Compound & Symmetry & Case & Method & Remark & Result \\
\hline
monoclinic Sn$_5$PbTe$_6$ (010) & No. 12 & t$_{film}$ = 13.4 Å & HSEsol & doubtful: it includes the strain energy of another functional's geometry & surface energy 0.3 J/m² \\
orthorhombic ZnHgTe$_2$ & No. 33 & neutral missing Hg atom, cell size N$_{atoms}$ = 32 & HSE & - & calculated widest gap near the Fermi level 1.115 eV; calculated gap between filled and empty levels 0.000 eV \\
hexagonal Co$_3$Ru$_3$Mo$_2$ & No. 187 & neutral missing Mo atom (site 1 of 2), cell size N$_{atoms}$ = 24 & AM05 & - & density of states within about 0.4 eV of the Fermi level 1.262 states/eV per atom; spin polarisation near the Fermi level -5.64 %; net spin moment of the cell 4.027 μB; largest spin moment on one atom 0.653 μB \\
orthorhombic RhNb & No. 51 & substitutional In on the Nb site (site 1 of 2), 1 out of 12 & r²SCAN+rVV10 & - & density of states within about 0.4 eV of the Fermi level 0.823 states/eV per atom \\